With Meep, on r²SCAN, we obtain for Al3 C6 Hf2 Zr2 (P6_3/mmc) a WGP ER (λ = 248 nm) of 53.4 dB and a pass-axis transmittance of the wire grid at 248 nm of 42 %.
With Meep, on r²SCAN, we obtain for N6 Nb1 Ta3 Zr1 (P6_322) a WGP ER (λ = 248 nm) of 39.6 dB and a pass-axis transmittance of the wire grid at 248 nm of 43 %.
Calculations on Al3 Ir5 (P4/mmm) with Meep, on r²SCAN yield a WGP ER (λ = 248 nm) of 29.1 dB and a pass-axis transmittance of the wire grid at 248 nm of 45 %.
With an index that was given by hand, we obtain for delafossite CuCoO2 (R-3m) (gap: HSE06, wavelength: 248, period: 100, width: 30, height: 150) (remark: a lower bound, with an index that was given by hand) a WGP ER (λ = 248 nm) of 66.1 dB.
With Meep, on r²SCAN+rVV10, we obtain for As1 Br2 N4 Zr4 (R-3m) (gap: HSE06, wavelength: 248, period: 100, width: 30, height: 150) a WGP ER (λ = 248 nm) of 44.8 dB and a pass-axis transmittance of the wire grid at 248 nm of 42 %.
Calculations on Pd2ZrS4 (I41/a) (gap: G0W0, wavelength: 248, period: 100, width: 30, height: 150) with Meep, on r²SCAN with the gap of G0W0 from r²SCAN yield a WGP ER (λ = 248 nm) of 39.3 dB and a pass-axis transmittance of the wire grid at 248 nm of 42 %.
Calculations on HfTaAu (P4/nmm) with Meep, on r²SCAN yield a WGP ER (λ = 248 nm) of 34.7 dB and a pass-axis transmittance of the wire grid at 248 nm of 45 %.
Calculations on ReRuOsB6 (Pmn21) with Meep, on r²SCAN yield a WGP ER (λ = 248 nm) of 40.3 dB and a pass-axis transmittance of the wire grid at 248 nm of 40 %.
With Meep, on r²SCAN with the gap of HSE06, we obtain for Cu3 I2 In1 Te2 (P-4m2) a WGP ER (λ = 248 nm) of 64.1 dB and a pass-axis transmittance of the wire grid at 248 nm of 41 %.
Calculations on Ga1 K1 Te2 (Cc) (gap: HSE06, wavelength: 248, period: 100, width: 30, height: 150) with Meep, on r²SCAN+rVV10 with the gap of HSE06 yield a WGP ER (λ = 248 nm) of 44.9 dB and a pass-axis transmittance of the wire grid at 248 nm of 40 %.
Calculations on Ba4Pb3Ti4Nb4O24 (P-3m1) with Meep, on r²SCAN yield a WGP ER (λ = 248 nm) of 35.1 dB and a pass-axis transmittance of the wire grid at 248 nm of 43 %.
Calculations on Ag1 Au3 P4 Si4 (P6_3mc) with Meep, on r²SCAN with the gap of HSE06 yield a WGP ER (λ = 248 nm) of 38.6 dB and a pass-axis transmittance of the wire grid at 248 nm of 44 %.
With Meep, on r²SCAN with the gap of HSE06, we obtain for Ag2InAlTe4 (I-4) (gap: HSE06, wavelength: 248, period: 100, width: 30, height: 150) a WGP ER (λ = 248 nm) of 40.6 dB and a pass-axis transmittance of the wire grid at 248 nm of 41 %.
With Meep, on r²SCAN+U with the gap of HSE06, we obtain for Ge1 O7 V2 (C2/c) a WGP ER (λ = 248 nm) of 45.4 dB and a pass-axis transmittance of the wire grid at 248 nm of 42 %.
Calculations on Ba2 K1 Nb2 O12 Pb1 Ti2 (P-4m2) with Meep, on r²SCAN yield a WGP ER (λ = 248 nm) of 41.4 dB and a pass-axis transmittance of the wire grid at 248 nm of 42 %.
With Meep, on r²SCAN, we obtain for BaReIrB2 (I-4m2) a WGP ER (λ = 248 nm) of 44.7 dB and a pass-axis transmittance of the wire grid at 248 nm of 42 %.
With Meep, on r²SCAN with the gap of HSE06, we obtain for Ca4 Mg1 Sr5 Te10 (R3m) a WGP ER (λ = 248 nm) of 51.6 dB and a pass-axis transmittance of the wire grid at 248 nm of 41 %.
With Meep, on r²SCAN with the gap of G0W0 from r²SCAN, we obtain for tungsten(VI) oxide (R-3c) (gap: G0W0, wavelength: 248, period: 100, width: 30, height: 150) a WGP ER (λ = 248 nm) of 33.5 dB and a pass-axis transmittance of the wire grid at 248 nm of 44 %.
Calculations on germanium dibromide (R-3m) (gap: G0W0, wavelength: 248, period: 100, width: 30, height: 150) with Meep, on r²SCAN+D4 with the gap of G0W0 from r²SCAN yield a WGP ER (λ = 248 nm) of 31.7 dB and a pass-axis transmittance of the wire grid at 248 nm of 23 %.
Calculations on C1 Pa3 (Immm) with Meep, on r²SCAN yield a WGP ER (λ = 248 nm) of 26.4 dB and a pass-axis transmittance of the wire grid at 248 nm of 51 %.
Calculations on La3 Li1 Se4 (I4/mmm) (gap: HSE06, wavelength: 248, period: 100, width: 30, height: 150) with Meep, on r²SCAN yield a WGP ER (λ = 248 nm) of 44.4 dB and a pass-axis transmittance of the wire grid at 248 nm of 42 %.
With Meep, on r²SCAN, we obtain for HfTa2N (Immm) a WGP ER (λ = 248 nm) of 28.9 dB and a pass-axis transmittance of the wire grid at 248 nm of 45 %.
Calculations on O10 Sb1 V3 (P1) (gap: HSE06, wavelength: 248, period: 100, width: 30, height: 150) with Meep, on r²SCAN with the gap of HSE06 yield a WGP ER (λ = 248 nm) of 47.9 dB and a pass-axis transmittance of the wire grid at 248 nm of 41 %.
Calculations on C4 Hf4 Sn1 Ti1 (P6_3mc) (gap: HSE06, wavelength: 248, period: 100, width: 30, height: 150) with an index that was given by hand (remark: with an index that was given by hand) yield a WGP ER (λ = 248 nm) of 35.2 dB, a pass-axis transmittance of the wire grid at 248 nm of 44 %, a Re(ñ) of the film at 248 nm of 2.47 and a film extinction coefficient at 248 nm of 2.30.